DFT results

crystal, symmetry, case, method, remark, result
yttrium aluminum nitride YAl3N4, "Cm, #8", "Ga_{Y} center, atomically ordered alloy", r²SCAN with HSE06 band edges + a polaron self-interaction correction, a charge may not be stable; such peaks were too low in GaN, "Eem (radiative e⁻ capture, initial charge +1) 2.48 eV"
hafnium zirconium oxide HfZrO4, "P2_1, #4", "Cr_{Hf} center, atomically ordered alloy", r²SCAN with HSE06 band edges, such peaks were too low in GaN; this method missed its lab check on levels, "Eem (radiative e⁻ capture, initial charge 0) 2.50 eV"
ceria (CeO2), "Fm-3m, #225", N_{O} center, r²SCAN with HSE06 band edges, such peaks were too low in GaN; this method missed its lab check on levels, "Eem (radiative e⁻ capture, initial charge 0) 1.59 eV"
indium aluminum nitride InAl7N8, "Cm, #8", "Ru_{Al} center, chemically ordered alloy, 4b site, 4 N neighbors, mean bond length 1.90 Å", r²SCAN with HSE06 band edges, such peaks were too low in GaN, emission peak energy for radiative hole capture in charge state 0 1.93 eV
zinc-blende BP, "F-43m, #216", Cr_{i} center, r²SCAN with HSE06 band edges, a lower state may be missing; such peaks were too low in GaN, "Eem (radiative e⁻ capture, initial charge +1) 1.12 eV"
MgAl2O4 spinel, -, La_{Al} center, r²SCAN with HSE06 band edges + a polaron self-interaction correction, such peaks were too low in GaN, "Eem (radiative e⁻ capture, initial charge +1) 5.17 eV"
4H-SiC, -, "F_{C} center, Wyckoff 2b site, 4-fold coordinated by Si, mean neighbour distance 1.88 Å", r²SCAN with HSE06 band edges, a charge may not be stable; such peaks were too low in GaN, "Eem (radiative e⁻ capture, initial charge +2) 1.13 eV"
tungstenite (WS2), "P6_3/mmc, #194", Ru_{W} center, r²SCAN+rVV10 with HSE06 band edges, such peaks were too low in GaN, "Eem (radiative e⁻ capture, initial charge +1) 0.91 eV"
zinc-blende BN, -, Na_{B} center, r²SCAN with HSE06 band edges + a polaron self-interaction correction, such peaks were too low in GaN, "Eem (radiative e⁻ capture, initial charge -1) 2.31 eV"
YAG (Y3Al5O12), "Ia-3d, #230", Ta_{i} center, r²SCAN with HSE06 band edges, a lower state may be missing; an unsure finite-size correction; such peaks were too low in GaN, "Eem (radiative e⁻ capture, initial charge +5) 2.25 eV"
o-HfO2, "Pca2_1, #29", Ru_{Hf} center, r²SCAN with HSE06 band edges, such peaks were too low in GaN, "Eem (radiative e⁻ capture, initial charge 0) 2.38 eV"
cubic BAs, -, Al_{i} center, r²SCAN with HSE06 band edges, a lower state may be missing; such peaks were too low in GaN, emission peak energy for radiative hole capture in charge state +1 0.90 eV
C-type Y2O3, -, Au_{i} center, r²SCAN with HSE06 band edges, a lower state may be missing; the carriers may be the host's own; an unsure finite-size correction; such peaks were too low in GaN, "Eem (radiative e⁻ capture, initial charge +3) 3.03 eV"
copper oxide Cu2O, "Pn-3m, #224", As_{Cu} center, r²SCAN with HSE06 band edges, a charge may not be stable; such peaks were too low in GaN, emission peak energy for radiative hole capture in charge state -1 0.99 eV
tetragonal PbTiO3, "P4mm, #99", Ru_{Pb} center, r²SCAN with HSE06 band edges, such peaks were too low in GaN, "Eem (radiative e⁻ capture, initial charge +1) 0.78 eV"
α-Si3N4, -, "Ce_{Si} center, at the 6c position, 4 × N at ⟨d⟩ = 1.74 Å", r²SCAN with HSE06 band edges, such peaks were too low in GaN; not checked against measurements, "Eem (radiative e⁻ capture, initial charge 0) 1.97 eV"
Si2ON2, "Cmc2_1, #36", In_{Si} center, r²SCAN with HSE06 band edges + a polaron self-interaction correction, such peaks were too low in GaN; this method missed its lab check on levels, "Eem (radiative e⁻ capture, initial charge 0) 4.16 eV"
zinc-blende ZnTe, -, Co_{Zn} center, r²SCAN+rVV10 with HSE06 band edges, such peaks were too low in GaN; this method missed its lab check on levels, emission peak energy for radiative hole capture in charge state -1 1.26 eV
ferroelectric orthorhombic ZrO2, -, Bi_{Zr} center, r²SCAN with HSE06 band edges, such peaks were too low in GaN; this method missed its lab check on levels, "Eem (radiative e⁻ capture, initial charge +1) 2.49 eV"
wurtzite GaN, "P6_3mc, #186", Rh_{Ga} center, r²SCAN with HSE06 band edges, such peaks were too low in GaN, emission peak energy for radiative hole capture in charge state 0 1.16 eV
scandium aluminum nitride ScAl7N8, "Cm, #8", "Be_{Al} center, chemically ordered alloy, 2a site, 4 N neighbors, mean bond length 1.91 Å", r²SCAN with HSE06 band edges + a polaron self-interaction correction, such peaks were too low in GaN; this method missed its lab check on levels, "Eem (radiative e⁻ capture, initial charge 0) 2.97 eV"
cristobalite-like GeSe2, "I-42d, #122", La_{Ge} center, r²SCAN+rVV10 with HSE06 band edges + a polaron self-interaction correction, a charge may not be stable; such peaks were too low in GaN; this method missed its lab check on levels, "Eem (radiative e⁻ capture, initial charge 0) 0.87 eV"
β-Ga2O3, -, "Ca_{Ga} center, Wyckoff letter i, multiplicity 4, bonded to 6 O, mean bond length 2.00 Å", r²SCAN with HSE06 band edges + a polaron self-interaction correction, such peaks were too low in GaN; this method missed its lab check on levels, "Eem (radiative e⁻ capture, initial charge 0) 1.87 eV"
magnesium oxide MgO, "Fm-3m, #225", Ce_{Mg} center, r²SCAN with HSE06 band edges, an unsure finite-size correction; such peaks were too low in GaN; not checked against measurements, emission peak energy for radiative hole capture in charge state +1 2.32 eV